crystal; case; theory; nuclear quadrupole coupling constant CQ of ⁷³Ge [MHz]; atomic spin population (Voronoi partitioning) [electrons]
rutile germanium oxide; point defect Os_Ge, charge 0, spin 1, about D2h symmetry, nucleus: Ge with 6 O at 1.86 to 1.91 Å, 3.46 Å from the atom with the most spin, mean of 4 alike; r²SCAN on HSE06 geometries; 16.3; 0.005